{"compound": "RhSi", "space_group": "P213, #198", "system": "missing Rh atom (VRh)", "method": "RPBE + transition-state theory with r2SCAN vibrations", "remark": "the same calculation in r2SCAN missed its lab check on diffusion in compounds", "log10 of the defect's own diffusion coefficient in cm²/s at 300 °C": -22.6}
{"compound": "Ru2Si", "space_group": "Pnma, #62", "system": "native Ru interstitial (Ru_i)", "method": "PBEsol + transition-state theory with r2SCAN vibrations", "remark": "the same calculation in r2SCAN missed its lab check on diffusion in compounds; its lowest form is Ru on Si's site plus Si interstitial", "log10 of the defect's own diffusion coefficient in cm²/s at 300 °C (along c)": -12.0}
{"compound": "IrSi", "space_group": "Pnma, #62", "system": "native Si interstitial (Si_i)", "method": "RPBE + transition-state theory with r2SCAN vibrations", "remark": "the same calculation in r2SCAN missed its lab check on diffusion in compounds; the perfect crystal would probably distort at 0 K; a lower path may exist; the crystal distorts easily, so it may depend on the cell", "log10 of the defect's own diffusion coefficient in cm²/s at 300 °C (along a)": -9.8}
{"compound": "single Ta vacancy on TaSi2(11-20) (C40 structure, Si/Ta termination)", "system": "ideal cut, lowest-energy termination", "method": "PBEsol + transition-state theory with r2SCAN vibrations", "remark": "the same calculation in r2SCAN missed its lab check on pure metals' adatoms; a lower path may exist; a lower form of the defect may exist; may not be converged with the cell's size; this ideal face wouldn't be stable in equilibrium", "log10 of the defect's own diffusion coefficient in cm²/s at 300 °C (across [001])": -22.2}
{"compound": "Ni adatom on Ni-terminated δ-Ni2Si(100)", "system": "ideal cut, lowest-energy termination", "method": "RPBE + transition-state theory with r2SCAN vibrations", "remark": "the same calculation in r2SCAN missed its lab check on pure metals' adatoms; a lower path may exist", "log10 of the defect's own diffusion coefficient in cm²/s at 300 °C (across [010])": -13.3, "log10 of the surface mass-transport diffusivity δD in cm³/s at 100 °C (across [010], stoichiometric crystal)": -32.0, "log10 of the surface mass-transport diffusivity δD in cm³/s at 300 °C (across [010], stoichiometric crystal)": -24.0, "log10 of the surface mass-transport diffusivity δD in cm³/s at 400 °C (across [010], stoichiometric crystal)": -21.8}
{"compound": "Al3Ti", "space_group": "I4/mmm, #139", "system": "missing Al atom (VAl), D022 structure", "method": "PBEsol + transition-state theory with r2SCAN vibrations", "remark": "the same calculation in r2SCAN missed its lab check on diffusion in compounds", "log10 of the defect's own diffusion coefficient in cm²/s at 300 °C (along c)": -11.9}
{"compound": "CuAl2", "space_group": "I4/mcm, #140", "system": "missing Cu atom (VCu)", "method": "RPBE + transition-state theory with r2SCAN vibrations", "remark": "the same calculation in r2SCAN missed its lab check on diffusion in compounds", "log10 of the defect's own diffusion coefficient in cm²/s at 300 °C (in the basal plane)": -11.5}
{"compound": "Hf2Si", "space_group": "I4/mcm", "system": "Hf-Si divacancy", "method": "r2SCAN + transition-state theory with r2SCAN vibrations", "remark": "this method missed its lab check on diffusion in compounds", "log10 of the defect's own diffusion coefficient in cm²/s at 300 °C (along c)": -10.6}